Computed values

Formula & Space group & Case & Functional & Remark & Result \\
\hline
1T-TaS2 & - & Se dopant on a Ta site, 1 in 9 & DFT-PBEsol & doubtful: it includes the strain energy of another functional's geometry & substitution energy 4.23 eV \\
Hf4IrZn3 & Pmmm, orthorhombic & neutral N in an interstitial position, 32-atom cell, from the pure elements & r2SCAN+SOC & doubtful: it includes the strain energy of another functional's geometry & formation energy E_f -1.87 eV \\
Sc4RuPd3 & P4/mmm, tetragonal & (110)-oriented surface, 6.8 Å film & hybrid DFT (HSE06) & - & vacuum work function 3.85 eV \\
HfSeTe & Cm, monoclinic & nanosheet, 2 layers & HISS & - & theoretical band gap Eg 0.56 eV \\
In3Ga5P8 & Cm & neutral P-on-Ga antisite (site 2 of 5), 48-atom cell, from the pure elements & optB88-vdW & doubtful: it includes the strain energy of another functional's geometry & formation energy E_f 2.65 eV \\
CsTiO6I & P312, trigonal & (11-20)-oriented surface, 5.2 Å film & vdW-DF2 & - & EA 4.87 eV \\
MgCd2O3 & Cmc2_1, orthorhombic & - & DFT-PBEsol & - & cell volume per atom 14.5 Å³/atom \\
chalcopyrite CuGaS2 & I-42d, tetragonal & Ge dopant on a Ga site, 1 in 8 & SevenNet-l3i5 (machine-learned potential) & - & substitution energy 1.36 eV \\
HfZr2Pd & P4/mmm & - & r2SCAN+SOC & - & DOS near EF (about ±0.4 eV) 0.908 states/eV per atom \\
LaAgOSe & P4/nmm, tetragonal & (100)-oriented surface, 6.1 Å film & r2SCAN+D4 & - & γ_surf 1.07 J m⁻² \\
ordered Mg0.5Zn0.5Se0.75Te0.25 & Cm, monoclinic & (010)-oriented surface, 6.3 Å film & DFT (LDA) & - & EA 3.85 eV \\
Ga2Si2O7 & P2_1/c, monoclinic & (010)-oriented surface, 9.4 Å film & hybrid DFT (HSE06) & - & theoretical lowest direct band-gap energy E_dir 4.564 eV \\